Simulation summary

| Formula | Case | Theory | Remark | d_min(O_ads-Hf_surf) [Å] | Shortest O-H···O hydrogen bond length, from the adsorbate's H to the acceptor [Å] | Largest adsorption-induced change in O-H bond length [Å] | Largest adsorption-induced change in C-O bond length [Å] | Largest adsorption-induced change in C-H bond length [Å] |
|---|---|---|---|---|---|---|---|---|
| acetic acid adsorbed on hydroxylated monoclinic HfO2(-111), with 2.3 terminal OH, 2.3 bridging OH and 2.3 H2O per nm² | coverage 0.76 per nm², intact | r2SCAN+rVV10 | at best metastable, as a reacted form is lower in r2SCAN+rVV10 | 2.26 | 1.37 | 0.112 | -0.073 | 0.009 |